Computed values

* OH-terminated amorphous SiO₂ (4.1 OH nm⁻²), Br atom (in Br2Sn; bonded to Sn; one of 2 alike) of the adsorbed product of the step O-H* + O-SnBr3* → (O)2SnBr2* + HBr (earlier: SnBr4 binds at O-H and loses Br as HBr), coverage 0.69 per nm²: r²SCAN on r²SCAN+rVV10 geometries (remark: one small patch, and a learned potential made the glass; the surface is metastable, as it has a lower form; the product may have lower forms) ground-state partial charge on Br from Bader analysis -0.40 e, Br Bader charge (core-hole state, incl. hole charge) 0.22 e, gain in QTAIM electron population of the adsorbate due to the core hole (exaggerates the charge transfer) 0.22, max–min spread in initial-state Br 3d5/2 chemical shifts among like atoms 0.30 eV
* polar orthorhombic (Pca21) ZrO2 with Sc on 12.5% of the cation sites and compensating vacancies on 3.12% of the O sites, (001) film at +2% biaxial strain, one quasi-random Zr28Sc4O62 cell: DFT (r2SCAN) (remark: not checked against measurements; the polar phase is strongly distorted) lattice parameter a 5.356 Å, lattice parameter b 5.175 Å, unit-cell dimension along the c axis 5.062 Å
* a-In–Ga–Zn–O with cation ratio In:Ga:Zn = 4:1:1, O atom (bonded to 3 In and 1 Zn at 2.00 to 2.18 Å), defect-free, quenched sample 5: HSE06 on r²SCAN geometries (remark: such values missed their lab check; a learned potential made the glass) electric quadrupole coupling constant C_Q of the O-17 nucleus 1.73 MHz
* diamond-cubic Ge (Fd3̄m), vanadium at an interstitial site, at the measured lattice, charge +1, spin 2, about Td symmetry, nucleus: V with 10 Ge at 2.57 to 2.87 Å, part of the defect and with the most spin: hybrid DFT (HSE06) (remark: transition-metal guests' couplings missed their lab check; a mean over unlike nuclei or directions; the orbital term is left out, and may be large) Fermi contact contribution to the ⁵¹V hyperfine coupling -69.6 MHz, axial anisotropy (A∥ − A_iso)/2 of the ⁵¹V hyperfine tensor 0.00 MHz
* a single Nb adatom on monolayer MoSe2: rev-vdW-DF2 (remark: the same calculation in r2SCAN+rVV10 missed its lab check on barriers; a closer site of lower spin may have been missed) lowest hopping diffusion barrier 0.657 eV
* MoF₆ on CO-precovered Mo(110) (10.7 CO/nm²), 1.12 nm² cell: r²SCAN+rVV10//rev-vdW-DF2 (remark: the same calculation in rev-vdW-DF2 missed its lab check on clean surfaces) ΔE_ads (negative for stable adsorption) -1.03 eV, weakening of adsorption relative to the clean surface (positive if weaker) 2.34 eV
* amorphous In2O3, In atom (with a share of the trapped electrons; neighbours O at 2.15, 2.23, 2.26, 2.29 and 2.33 Å; nearest metal In at 3.05 Å; 2.22 Å from the defect) at an O vacancy holding one H (charge -1; as H on metal; the missing O was bonded to 4 In; nearest metals In at 1.9 Å, In at 2.2 Å, In at 2.4 Å, In at 2.4 Å and In at 3.4 Å): DFT (r2SCAN) (remark: such values missed their lab check, which had only other elements; a learned potential made the glass; it may ionize in a larger cell; metals trap two of the electrons, and in HSE06 such forms are almost never as stable as charge +1; includes a lasting rearrangement of the glass; the sign means little, as η is near 1) quadrupole coupling constant C_Q of ¹¹⁵In 141 MHz, EFG asymmetry parameter η 0.91
* wurtzite GaN (P63mc), As on N's site next to Be on Ga's site, in its lowest form at each charge: DFT (r2SCAN) (remark: not checked against measurements) trap level Et − Ev (0/-) 0.98 eV, pressure coefficient of the (0/-1) transition level relative to the valence band maximum 6 meV/GPa, pressure coefficient of the (0/-1) transition level relative to the conduction band, as depth below the CBM 30 meV/GPa
* solid Os(C11H18)(cod) (C11H18 has SMILES C=C(CC(C)=C([CH2-])C)[C-](C)C), molecular crystal, space group P21/c, 4 formula units per primitive cell, hypothetical packing copied from the Ru analogue: rev-vdW-DF2 (remark: this method missed its lab check on differences between like compounds; this functional's sublimation energies depend on the pseudopotentials) vibrationless sublimation energy Δ_subE at 0 K 126.7 kJ/mol, Δ_subH at 298 K (approximated by static Δ_subE − 2RT) 121.8 kJ/mol, cohesive energy of the crystal relative to unrelaxed molecules 127.7 kJ/mol, intramolecular energy change on going from the crystal conformation to the relaxed gas-phase conformation -0.9 kJ/mol
* extra O atom at an interstitial site near the amorphous Al₂O₃/amorphous InGaZn₄O₇ interface, 4.4 Å into the amorphous Al2O3 from interface 1, bonded to 3 Al at charge +2, bonded to 4 Al at charge -2: HISS (remark: one site in one model; the defect moves or rebonds away from this site; the same calculation in HSE06 missed its lab check) (0/-2) charge transition level above the a-InGaZn₄O₇ VBM 2.03 eV
* interstitial Au in amorphous SiO₂, charge -1, Fermi level at mid-gap, mean over cells' lowest sites: r²SCAN+rVV10 on r²SCAN geometries (remark: not checked against measurements; a learned potential made the glass) solution energy relative to bulk Au 3.89 eV, solution energy relative to a free gold atom 0.07 eV
* AlSb (F-43m) with a substitutional cadmium concentration of 1.1×10²¹ cm⁻³ (6.25% of the aluminum sublattice), periodic array of neutral dopants, at the undoped r2SCAN+rVV10 lattice, no spin-orbit coupling: LAK on r²SCAN geometries (remark: not checked against measurements) valence band maximum relative to the Fermi level 0.242 eV, CBM position above EF 1.795 eV
* Cu (Fm3̄m), cobalt impurity atom on the (111) facet, unreconstructed, with the A step (close-packed, with a square microfacet), on the vicinal (557) surface with terraces 12.4 Å wide, one Co per 7.6 Å of step, with Co as an adatom on the terrace, in an hcp hollow: DFT (PBEsol) height relative to the unrelaxed terrace 1.73 Å, nearest Co–Cu separation 2.32 Å
* H-terminated 4H-SiC(0001) (one H per top Si atom) after adsorption of 12.2 H per nm², 0.98 nm² cell: r²SCAN+rVV10 (remark: a rebuilt layer, which a real surface needn't reach; on the hexagonally stacked one of this polytype's two terraces) pre-modification mean Bader charge, lifted surface C bonded to 2 added H -2.89 e, average Bader charge after modification on lifted surface C bonded to 2 added H -0.77 e
* single Ir_Al defect 4.7 Å beneath the Al-terminated (001) surface of θ-CuAl₂: r²SCAN+rVV10 on rescaled rev-vdW-DF2 geometries (remark: the same calculation in rev-vdW-DF2 missed its lab check on pure metals) E_sub (Ir replacing Al, solid Ir and Al as references) -0.74 eV
* h-BN-like ZnO with 4.17% Ti and 4.17% compensating vacancies on the cation sublattice, constrained to be planar, stress-free, one quasi-random Zn44Ti2O48 cell: DFT (LDA) (remark: not checked against measurements) energy referenced to the wurtzite polymorph 81.6 meV per formula unit
* clean wz-ZnO(101̄0) surface, ordered monolayer of the carboxylic acid C9H18O2 (R-COOH → RCOO* + H*, R = octyl, H* on a surface anion), 3.98 molecules per nm², 2 per cell: rev-vdW-DF2 (remark: this kind of calculation missed its lab check) coating thickness t (highest atom of the surface before coating to highest atom of the monolayer, H ignored) 10.0 Å
* wurtzite AlN (P63mc), B on Al's site next to Li on Al's site, charge -1, spin 1/2, about C1 symmetry, nucleus: Al with 4 N at 1.88 to 1.93 Å, 4.31 Å from the atom with the most spin: DD-PBE0 on HSE06 geometries (remark: the isotropic part lacks core polarization) ²⁷Al isotropic hyperfine coupling constant 9.17 MHz, axial part b of the aluminum-27 hyperfine interaction (A∥ = A_iso + 2b) 2.75 MHz
* rock salt AlN with Sr on 4.17% of the cation sites and Hf on 4.17% of the cation sites, stress-free, one quasi-random Al44Sr2Hf2N48 cell: DFT (PBEsol) (remark: the same calculation in r2SCAN+rVV10 missed its lab check) energy referenced to the wurtzite polymorph 261.4 meV per formula unit
* amorphous In-Zn oxide (In:Zn = 1:1), In atom (neighbours O at 2.06, 2.14, 2.21, 2.25 and 2.26 Å; nearest metal Zn at 3.01 Å; 3.97 Å from the defect) at an O vacancy with one H 2.7 Å away (charge 0; as H on metal; the missing O was bonded to 2 In and 1 Zn; the metals nearest to the vacant site are In at 1.7 Å, Zn at 2.1 Å, In at 2.2 Å, In at 3.1 Å and Zn at 3.7 Å): DFT (r2SCAN) (remark: a learned potential made the glass; this form is never the stable one in HSE06) atomic s spin population ρs in the PAW sphere 0.002 electrons, p-projected spin density integrated over the atomic PAW sphere 0.002 electrons, on-site d spin population (PAW sphere) 0.001 electrons
* hydroxylated hexagonal La₂O₃(0001) surface with 10.0 OH/nm², reaction O-H* + AlMe3 → O-AlMe2* + CH4 (first ligand exchange), 1.20 nm² cell: ωB97M-V//r²SCAN+rVV10 (remark: not checked against measurements; other bonds change too) energy of reaction between isolated reactants and isolated products -3.23 eV, reaction energy excluding product desorption (separated reactants to adsorbed products) -3.47 eV, energy required to desorb the gaseous product 0.23 eV
* initially bare α-Al2O3(1-102), after replacing 0.8 O per nm² by S, reaction O(surface) + 1/2 S2(g) → S(surface) + 1/2 O2(g), 1.22 nm² cell: RPBE//r²SCAN+rVV10 (remark: not checked against measurements) mean ΔE_rxn from zero up to this coverage 2.21 eV
* Pt_2 cluster on bare TiSi₂(001) with the C54 (Strukturbericht) structure, lowest form found, including any reaction with the surface: r²SCAN+rVV10 (remark: may include a change of the surface itself; it reacts with the surface, and a lower structure may well be missing; the thin slab distorts; the surface is metastable, as it has a lower form) shortest intracluster Pt–Pt distance 3.05 Å, minimum distance to surface Si atoms 2.28 Å, qB(cluster) -2.70 e, net spin magnetisation of the cluster by Hirshfeld partitioning 0.0 Bohr magnetons, cluster–support adhesion energy, E_adh (gas-phase cluster fixed in the adsorbed geometry as reference, positive for binding) 12.52 eV
* amorphous Ta2O5 with 4.7 OH per nm², reaction O-H* + O-AlEt2* → (O)2AlEt* + C2H6 (later ligand exchange; following O-H* + AlEt3 → O-AlEt2* + C2H6; the grafted Al is bonded to one O and one OH of the surface), 1.27 nm² cell: r²SCAN+rVV10 (remark: one patch of a glass that a learned potential made) Bader charge on the reacting O atom in the transition state -1.37 e, Bader charge on the reacting H atom in the transition state 0.46 e, Bader charge on the reacting Al atom in the transition state 2.48 e, Bader charge on the reacting C atom in the transition state -0.56 e